DFT-r2SCAN predicts that BaSrFe₂Rh₂P₄ in C222 has an average distance between Sr and its 22 nearest neighbours of 3.608 Å.